DFT results

compound	case	method	remark	result
Al1 N1	Pd at an interstitial site (Pd<sub>i</sub>)	DFT-r2SCAN	the spin is unsure; a lower state may be missing	number of unpaired spins in charge state +4 0.0; number of unpaired spins in charge state +3 1; number of unpaired spins in charge state +2 2; number of unpaired spins in charge state +1 1; number of unpaired spins in charge state 0 0.0; number of unpaired spins in charge state -2 0.0
clean Cu<sub>2</sub>O(111)	ordered monolayer of the thiol C11H22S (R-SH → RS* + H*, R = undec-10-enyl, H* on a surface anion), Γ = 3.23 molecules nm⁻², 1/cell	rev-vdW-DF2	a non-stoichiometric surface may be more stable; includes a rearrangement of the surface	n(gauche) for the tail bonds 0 per cell; mean molecule–substrate bond count 2 per molecule; bond length ⟨r(S_mol–Cu_surf)⟩ 2.19 Å